Calculations on the rupture of the Si–N linkage upon H2PO4⁻ attack on Si(NHSiH3)2(NH2)–NH2 (a molecular model of silicon nitride) in aqueous media (associative pathway, 3 additional explicit waters, etchant concentration 1 mol/L) with ωB97M-V/SMD//B3LYP-D4 (remark: this method missed its lab check) yield a Gibbs free energy of TS3 (Si-N bond cleavage) relative to the separated reactants at 25 °C of -6.2 kJ mol⁻¹ and a ΔG_PC relative to isolated reactants (T = 25 °C) of -50.1 kJ mol⁻¹.
With ωB97M-V/C-PCM//B3LYP-D4, we obtain for hydrolytic cleavage of the silicon–carbon bond in Si(OH)3-CH2Si(OH)3 (a molecular model for SiC or SiCO) by H3O⁺ in aqueous acid (dissociative reaction path, 1 M etchant, 3 added explicit waters) (remark: this method missed its lab check; no saddle was found, so a constrained structure stands in for it; probably too high, as the hydronium must stay beside the bond) a Gibbs free energy of TS3 (Si–O bond formation with H transfer) relative to the separated reactants at 25 °C of 147.7 kJ mol⁻¹.
Calculations on the aqueous cleavage of the Si-O bond of SiF3-OH by H3PO4 (3 further explicit waters, etchant at 1 mol/L, associative path) with LC-ωPBE-D3(BJ)/SMD//B3LYP-D4 (remark: this method missed its lab check; no saddle was found, so a constrained structure stands in for it) yield a Gibbs free energy of TS3 (Si-O bond cleavage) relative to the separated reactants at 25 °C of 43.9 kJ mol⁻¹.
Calculations on the rupture of the Si–N linkage upon OH⁻ attack on Si(OH)3–NHSiH3 (a molecular model of silicon nitride) in aqueous media (associative pathway, 2 additional explicit waters, etchant concentration 1 mol/L) with r²SCAN-D4/SMD//B3LYP-D4 (remark: this method missed its lab check; in ωB97M-V/SMD it lies below a neighboring minimum, so is no barrier from that side) yield a ΔG(isolated reactants → TS3) at 25 °C with Si-N bond breaking and H transfer in TS3 of 18.1 kJ mol⁻¹.
Calculations on the Al–O cleavage reaction Al(OH)2(H2O)–OSi(OH)3 + H2O2 in water (aluminum silicate cluster model, O–O bond unbroken) (3 additional explicit water molecules, 1 M etchant, pathway in which the metal first binds the incoming group) with PBE0-D3(BJ)/SMD//B3LYP-D4 (remark: this method missed its lab check; includes the metal's uptake of water; the metal may hold too few waters; forms with a further bridge, which can be much lower, were left out) yield a relative Gibbs energy of the third transition state (hydrogen transfer, 25 °C, separated reactants = 0) of 30.0 kJ mol⁻¹.